formula & space group & theory & result \\
\hline
Cs₂FeTe₂ & Ibam & r²SCAN+rVV10 shifted to the HSE06 gap & RI (long-wavelength limit) 2.18; high-frequency relative permittivity 4.76; real refractive index (589 nm) 2.49; double refraction at long wavelengths 0.368; birefringence at a wavelength of 589 nm 0.913; threshold energy for direct absorption of 1 per micrometer 2.41 eV \\
La₂Ni₄RhGe₃ & P-4m2 & r²SCAN & partial DOS of La 5d states at EF per eV and La atom 0.57; partial DOS of La 4f states at EF per eV and La atom 0.090; partial DOS of Ni 3d states at EF per eV and Ni atom 0.87; partial DOS of Rh 4d states at EF per eV and Rh atom 1.39; partial DOS of Ge 4s states at EF per eV and Ge atom 0.049; partial DOS of Ge 4p states at EF per eV and Ge atom 0.49 \\
CoPa2MoO8 & I-4 & r²SCAN+U & net magnetization 0.08 μB per atom \\
Ba₂AgTeO₆ & Fm-3m & r²SCAN & max. NQR freq. (O) 2.80 MHz \\
La₃Ru₂Ga₂ & P2₁/m & r²SCAN & enthalpy of formation -0.54 eV/atom \\
Pd₂PtAu₃ & P-1 & r²SCAN & plasma energy ħω_p 4.43 eV; √⟨v_F²⟩ 4.69 ×10⁵ m/s; product of electrical resistivity ρ and carrier mean free path λ 13.9 ×10⁻¹⁶ Ω m²; min. plasma freq. 3.73 eV; maximum plasma frequency 5.05 eV; ρ × λ (best axis) 11.6 ×10⁻¹⁶ Ω m² \\
LaPtBi & P6₃mc & r²SCAN+rVV10 & real dielectric function ε1(633 nm) 4.5; ε2 at 633 nm 28 \\
Ca₈Ga₂Al & C2/m & r²SCAN & magnetization 0.028 T; Fermi-level spin polarization 55 % \\